Formula & System & Method & Remark & Result \\
\hline
aqueous Al-Sb scission with HF as the etching species (Al(OH)$_2$(H$_2$O)-SbH$_2$ cluster for AlSb) & microsolvated by 3 extra waters, 1 mol/L etchant, metal binds the entering ligand first & r²SCAN-D4/SMD//B3LYP-D4 & this method missed its lab check; includes the metal's uptake of water; the metal may hold too few waters & Gibbs energy of the second intermediate relative to the separated reactants (with the bond broken and a new group other than water on the metal, 25 °C) -60.3 kJ/mol; Gibbs energy of the third transition state relative to the separated reactants (H transfer, 25 °C) -54.3 kJ/mol \\
the aqueous cleavage of the Si-Si bond of SiH2(OH)-SiH(SiH3)2 (a cluster model of silicon) by HF2⁻ & 3 further explicit waters, etchant at 1 mol/L, associative path & ωB97M-V/C-PCM//B3LYP-D4 & this method missed its lab check & Gibbs energy of the second intermediate relative to the separated reactants (with the bond broken and a new group on the center, 25 °C) 28.4 kJ/mol \\
Ge–Si oxidation reaction between HO$_2$⁻ and the Ge(SiH$_3$)$_3$–SiH$_3$ molecular cluster model of SiGe in aqueous solution & stepwise oxidation mechanism, 3 additional explicit waters, etchant concentration 1 mol/L & PBE0-D3(BJ)/SMD//B3LYP-D4 & this method missed its lab check & Gibbs energy of the second intermediate relative to the separated reactants (with the bond broken and nothing in its place, 25 °C) 4.2 kJ/mol \\